DFT results

compound & symmetry & functional & result \\
\hline
β-lithium beryllium silicate & - & DFT-r2SCAN & elastic constant (C11) 231 GPa; elastic constant (C12) 45.0 GPa; elastic constant (C13) 60.6 GPa; elastic constant (C22) 228 GPa; elastic constant (C23) 86.7 GPa; elastic constant (C33) 198 GPa \\
F$_8$Pd$_2$Sr & C2/m, no. 12 & DFT-r2SCAN & elastic constant (C44) 18.2 GPa; elastic constant (C55) 14.7 GPa; elastic constant (C66) 6.5 GPa; elastic constant (C15) -19.7 GPa; elastic constant (C25) 8.2 GPa; elastic constant (C35) -13.7 GPa \\
CaGeO$_5$Ti & C2/c, no. 15 & DFT-r2SCAN & elastic constant (C46) 39.5 GPa \\
MoTaTe$_4$ & Pmn2$_1$, no. 31 & r²SCAN+rVV10 & elastic constant (C44) 3.4 GPa; elastic constant (C55) 25.3 GPa; elastic constant (C66) 45.5 GPa \\
Cr$_4$O$_{24}$P$_6$Zn$_3$ & P-1, no. 2 & r²SCAN+U & elastic constant (C45) 0.0 GPa; elastic constant (C46) 1.2 GPa; elastic constant (C56) 1.0 GPa \\
Au$_3$Cu$_2$ & Immm, no. 71 & DFT-r2SCAN & elastic constant (C44) 70.5 GPa; elastic constant (C55) 45.5 GPa; elastic constant (C66) 59.2 GPa \\
C$_4$ScZr$_3$ & P2/c, no. 13 & DFT-r2SCAN & elastic constant (C44) 149 GPa; elastic constant (C55) 149 GPa; elastic constant (C66) 143 GPa; elastic constant (C15) -7.2 GPa; elastic constant (C25) 7.1 GPa; elastic constant (C35) 1.4 GPa \\
NdRhSn & P-62m & DFT-r2SCAN & elastic constant (C11) 140 GPa; elastic constant (C12) 94.5 GPa; elastic constant (C13) 86.0 GPa; elastic constant (C33) 156 GPa; elastic constant (C44) 48.7 GPa \\
B$_6$Ni$_3$Yb$_2$ & Cmmm, no. 65 & DFT-r2SCAN & elastic constant (C11) 352 GPa; elastic constant (C12) 102 GPa; elastic constant (C13) 117 GPa; elastic constant (C22) 418 GPa; elastic constant (C23) 72.2 GPa; elastic constant (C33) 342 GPa \\
BaF$_5$Ga & P2$_1$, no. 4 & DFT-r2SCAN & elastic constant (C11) 110 GPa; elastic constant (C12) 43.5 GPa; elastic constant (C13) 48.5 GPa; elastic constant (C22) 52.9 GPa; elastic constant (C23) 33.5 GPa; elastic constant (C33) 89.2 GPa \\
Ca$_2$GaIr$_2$ & C2/c, no. 15 & DFT-r2SCAN & elastic constant (C11) 161 GPa; elastic constant (C12) 66.5 GPa; elastic constant (C13) 96.2 GPa; elastic constant (C22) 120 GPa; elastic constant (C23) 57.0 GPa; elastic constant (C33) 140 GPa \\
Y8AsP3S4 & R-3m & DFT-r2SCAN & elastic constant (C11) 170 GPa; elastic constant (C12) 45.4 GPa; elastic constant (C13) 60.0 GPa; elastic constant (C33) 147 GPa; elastic constant (C44) 77.4 GPa; elastic constant (C14) -21.7 GPa \\
Sr5Mg2In & Pbam & DFT-r2SCAN & elastic constant (C44) 13.7 GPa; elastic constant (C55) 11.8 GPa; elastic constant (C66) 6.8 GPa \\
CaPtZn2 & Cmcm & DFT-r2SCAN & elastic constant (C11) 128 GPa; elastic constant (C12) 46.5 GPa; elastic constant (C13) 76.8 GPa; elastic constant (C22) 85.8 GPa; elastic constant (C23) 25.2 GPa; elastic constant (C33) 75.9 GPa \\
Ca$_2$MgPd$_2$ & C2/c, no. 15 & DFT-r2SCAN & elastic constant (C11) 88.0 GPa; elastic constant (C12) 37.4 GPa; elastic constant (C13) 45.6 GPa; elastic constant (C22) 80.8 GPa; elastic constant (C23) 40.0 GPa; elastic constant (C33) 89.7 GPa \\
Ba$_2$O$_6$PdZr & Fm-3m, no. 225 & DFT-r2SCAN & elastic constant (C11) 321 GPa; elastic constant (C12) 86.9 GPa; elastic constant (C44) 88.3 GPa \\
Ag2Hg7P8Br6 & C2/m & DFT-r2SCAN & elastic constant (C46) 0.8 GPa \\
FeGe$_3$Nb$_4$ & I4/mcm, no. 140 & DFT-r2SCAN & elastic constant (C11) 325 GPa; elastic constant (C12) 133 GPa; elastic constant (C13) 92.4 GPa; elastic constant (C33) 350 GPa; elastic constant (C44) 68.7 GPa; elastic constant (C66) 121 GPa \\
Pd$_5$Sn & Cmmm, no. 65 & DFT-r2SCAN & elastic constant (C44) 82.0 GPa; elastic constant (C55) 54.3 GPa; elastic constant (C66) 77.0 GPa \\
Co$_2$LiO$_4$ & C2/c, no. 15 & r²SCAN+U & elastic constant (C11) 236 GPa; elastic constant (C12) 121 GPa; elastic constant (C13) 123 GPa; elastic constant (C22) 236 GPa; elastic constant (C23) 123 GPa; elastic constant (C33) 255 GPa \\
RuV$_5$ & Cmmm, no. 65 & DFT-r2SCAN & elastic constant (C44) 61.4 GPa; elastic constant (C55) 30.6 GPa; elastic constant (C66) 101 GPa \\
LaOS & I4/mmm, no. 139 & DFT-r2SCAN & elastic constant (C11) 152 GPa; elastic constant (C12) 56.3 GPa; elastic constant (C13) 35.7 GPa; elastic constant (C33) 125 GPa; elastic constant (C44) 0.5 GPa; elastic constant (C66) 58.5 GPa \\
AgO$_8$S$_2$Te & C2/m, no. 12 & r²SCAN+rVV10 & elastic constant (C11) 39.3 GPa; elastic constant (C12) 16.1 GPa; elastic constant (C13) 19.0 GPa; elastic constant (C22) 124 GPa; elastic constant (C23) 48.7 GPa; elastic constant (C33) 57.1 GPa \\
FeGaNi$_6$ & P4/mmm, no. 123 & DFT-r2SCAN & elastic constant (C11) 287 GPa; elastic constant (C12) 162 GPa; elastic constant (C13) 169 GPa; elastic constant (C33) 283 GPa; elastic constant (C44) 142 GPa; elastic constant (C66) 140 GPa \\